DFT results

ordered Hg₀.₅Cd₀.₅Te (I4̄2d, tetragonal); r2SCAN+rVV10; E_form -0.33 eV per atom
CsBiO2 (C2/c); r2SCAN meta-GGA; E_form -1.45 eV per atom
Ge₂N₃Na (Cmc2₁, orthorhombic); r2SCAN meta-GGA; E_form -0.34 eV per atom
ordered CdTe₀.₂S₀.₈ (R3m, rhombohedral); r2SCAN+rVV10; E_form -0.70 eV per atom
Cu2S (P43212); r2SCAN meta-GGA; E_form -0.20 eV per atom [experimental value: Cu2S (phase not stated): formation enthalpy = -79.5 kJ/mol]
AgAsO₆Pt (P3̄1c, trigonal); r2SCAN meta-GGA; E_form -0.70 eV per atom
K2NaCuF6 (Fm-3m); r2SCAN meta-GGA; E_form -2.60 eV per atom
KSmPdO3 (C2/m); r2SCAN meta-GGA; E_form -2.18 eV per atom